DFT results

An O atom (of a hydroxyl; neighbours Zn at 2.03 Å (which has 6 O), In at 2.16 Å (5 O); H at 0.968 Å; 0.97 Å from the defect) at interstitial H (charge -1; as a hydroxyl; nearest metals Zn at 2.5 Å, In at 2.6 Å, In at 2.6 Å, Ga at 2.7 Å and Zn at 2.9 Å) in amorphous multicomponent oxide with In, Ga and Zn cations in a mole ratio of 5:1:6 was studied in r2SCAN meta-GGA (remark: not checked against measurements; a learned potential made the glass; it may ionize in a larger cell; metals trap two of the electrons, and in HSE06 such forms are almost never as stable as charge +1; without the cell's charged background, about 0.2 eV higher per unit of positive charge; with the core hole its sign may differ), where its initial-state O 1s binding-energy shift (relative to its element's mean in the defect-free film) equals -0.12 eV and its initial-state O 1s binding-energy shift (relative to the same atom without the defect) equals 0.25 eV.
Within HSE06 hybrid DFT, V_{Ga}–Sn_{In} in ZnGaInO4 (P2/m) (Ga and Zn ordered in rows, charge -1, spin 1/2, on the In site with 6 O at a mean 2.19 Å, about C1 symmetry, nucleus: O with 2 Ga at 1.91 Å and 1 Zn at 1.99 Å, 2.59 Å from the atom with the most spin) is found to have a principal ¹⁷O hyperfine value (smallest in size) of 0.08 MHz, a principal ¹⁷O hyperfine value (middle in size) of -0.24 MHz, a principal ¹⁷O hyperfine value (largest in size) of -21.7 MHz and a core-polarization part of the isotropic ¹⁷O hyperfine coupling of 5.60 MHz.
the reaction step Ta(NH)Cl2(ad) → Ta(HCl)NCl(ad) over ε-TaN(10-11) with nitrogen termination was studied in RPBE//rev-vdW-DF2 (remark: only an estimate, as no saddle converged; further bonds break past the saddle; the top lies below the separated reactants or products), where its activation barrier from the adsorbed reactant equals 2.29 eV.
Mn_{Zn} in ZnO (charge +1, spin 2, about Cs symmetry, nucleus: Zn with 4 O at 1.95 to 2.02 Å, 3.26 Å from the atom with the most spin, mean of 2 alike) was studied in PBEsol on HSE06 geometries, where its quadrupole coupling eQVzz/h of ⁶⁷Zn equals 10.1 MHz and its net spin on the atom (in its Voronoi cell) equals 0.009 electrons.
One N2 molecule in densified a-SiO2 (min.-energy site, 1 cell, d(center–nearest atom) = 2.89 Å in pristine glass, min. contact d(N···O) = 2.78 Å) was studied in rev-vdW-DF2 on r²SCAN+rVV10 geometries (remark: not checked against measurements; the glass is a bond-switching model), where its solution energy (from the free gas, negative if bound) equals -0.06 eV.
dissociative attachment (e + Ru(OH) → OH⁻ + Ru, gas phase) was studied in B2GP-PLYP-D3(BJ)//ωB97X-D3(BJ) (remark: not checked against measurements; an atom's spin-orbit lowering may be too small), where its thermochemical threshold energy at 0 K equals 1.52 eV.
Within r²SCAN+rVV10, dichlorobis(cyclopentadienyl)hafnium adsorbed on amorphous Ta2O5 with 4.7 OH/nm² (lateral cell area: 1.27 nm²) (remark: not checked against measurements; one patch of a glass that a learned potential made; the slab has a lower form) is found to have a molecular adsorption energy (negative if bound) of -1.47 eV.
Within B2GP-PLYP-D3(BJ)//ωB97X-D3(BJ), the gas-phase dissociative electron attachment e⁻ + TaCl4(OAc) → TaCl3(OAc) + Cl⁻ (remark: not checked against measurements) is found to have a thermochemical threshold energy at 0 K of 0.49 eV.